First-principles data

Calculations on the MnAl$_2$Si(10$\bar{1}$0) surface (space group P6$_3$/mmc) with r2SCAN yield a WF of 4.53 eV. With r2SCAN, we obtain for the (111) surface of B19 WIr (space group Pmma) a WF of 4.94 eV. With r2SCAN, we obtain for the (021) surface of Ni3B (space group Pnma) (no spin) a WF of 4.97 eV. With r2SCAN, we obtain for the ScPd$_3$(30$\bar{3}$1) surface (space group P6$_3$/mmc) a WF of 4.39 eV. Calculations on the YAu$_4$(231) surface (space group I4/m) with r2SCAN yield a WF of 4.48 eV. With r2SCAN, we obtain for the CaIr$_2$Be$_2$(001) surface (space group I4/mmm) a WF of 2.63 eV. Calculations on the Pt$_5$Cu$_3$P$_2$(118) surface (space group I4/mmm) with r2SCAN yield a WF of 5.21 eV. Calculations on the Ta$_2$NiRh$_2$Ir$_3$(110) surface (space group P$\bar{4}$m2) (no spin) with r2SCAN yield a WF of 4.27 eV. With r2SCAN, we obtain for the SmMnSi$_2$(150) surface (space group Cmcm) a WF of 3.81 eV. Calculations on the Ti$_4$NiBi$_2$(110) surface (space group I4/mcm) with r2SCAN yield a WF of 4.68 eV. With r2SCAN, we obtain for the TaMo$_4$Si(116) surface (space group P4$_2$/mmc) a WF of 4.27 eV. Calculations on the (112) surface of Cu6GaGe (space group P4/mmm) with r2SCAN yield a WF of 4.83 eV. With r2SCAN, we obtain for the Cu$_2$SeS(11$\bar{2}$0) surface (space group P3m1) a WF of 5.39 eV. Calculations on the Rb$_2$Na(10$\bar{1}$2) surface (space group P6$_3$/mmc) with r²SCAN+rVV10 yield a WF of 2.08 eV. Calculations on the Ba$_2$PtGe$_3$(10$\bar{1}$0) surface (space group P$\bar{6}$2m) with r²SCAN+rVV10 yield a WF of 2.27 eV. With LDA, we obtain for the YGe$_3$(131) surface (space group Cmcm) a WF of 4.14 eV.